First-principles data

1. bare amorphous InGaZnO4, surface O atom (bonded to Zn and In, and to Si of the adsorbate; 0.9 Å below the adsorbate-free surface's top heavy atom) beside intact adsorbed SiH3(NiPr2), coverage 0.86 per nm²: r2SCAN+rVV10 (remark: one small patch, and a learned potential made the glass; partly dissociated, with a bond stretched by over 18%; at best metastable, as a reacted form is lower; a bond of the surface opens) oxygen–zinc bond length 1.94 angstrom, oxygen–indium bond length 2.14 angstrom, length of the O-Si bond to the adsorbed species 1.67 angstrom